Calculated properties

We ran r²SCAN on orthorhombic BaDy2O4 (space group Pnma) and found that its elastic shear modulus is 65 GPa and its Young's modulus of elasticity is 166 GPa. We ran r²SCAN on NdTa2N4 (space group Pnma) and found that its elastic shear modulus is 138 GPa and its Young's modulus of elasticity is 349 GPa. When monoclinic Zr6Co2N (space group P21/c) is calculated with r²SCAN, the elastic shear modulus is 53 GPa and the Young's modulus of elasticity is 139 GPa. We ran r²SCAN on tetragonal ZrPtGe2 (space group P4/nmm) and found that its elastic shear modulus is 75 GPa and its Young's modulus of elasticity is 190 GPa. We ran r²SCAN on monoclinic GaAlSe3 (space group Cc) and found that its elastic shear modulus is 23 GPa and its Young's modulus of elasticity is 57 GPa. We ran r2SCAN+U on triclinic Ba7La16Cu4CoPt4O40 (space group P1) and found that its elastic shear modulus is 49 GPa and its Young's modulus of elasticity is 129 GPa. We ran r²SCAN on rhombohedral ordered Rb0.25Na0.75Ag2 (space group R3m) and found that its elastic shear modulus is 19 GPa and its Young's modulus of elasticity is 50 GPa. When rhombohedral SrNi4As2 (space group R-3m) is calculated with GGA-PBEsol, the elastic shear modulus is 27 GPa and the Young's modulus of elasticity is 76 GPa. When monoclinic BaCrTeO6 (space group C2) is calculated with r2SCAN+U, the elastic shear modulus is 38 GPa and the Young's modulus of elasticity is 101 GPa. We ran r²SCAN on BaMn2Si2 (space group I4/mmm) and found that its elastic shear modulus is 54 GPa and its Young's modulus of elasticity is 126 GPa. We ran r²SCAN on Cd15RhO8Te8 (space group C2) and found that its elastic shear modulus is 15 GPa and its Young's modulus of elasticity is 41 GPa. We ran r²SCAN on Cu16CdFe7Sn8Se32 (space group I-42m) and found that its elastic shear modulus is 24 GPa and its Young's modulus of elasticity is 64 GPa. When monoclinic Ag2Zn3F8 (space group C2/m) is calculated with r²SCAN, the elastic shear modulus is 8 GPa and the Young's modulus of elasticity is 23 GPa. We ran r2SCAN+rVV10 on Li2BaSnS4 (space group I-42m) and found that its elastic shear modulus is 22 GPa and its Young's modulus of elasticity is 56 GPa. When Mo4FeB3 (space group I4/mcm) is calculated with r²SCAN, the elastic shear modulus is 162 GPa and the Young's modulus of elasticity is 411 GPa. We ran r²SCAN on LiMoO2 (space group P-1) and found that its elastic shear modulus is 101 GPa and its Young's modulus of elasticity is 251 GPa.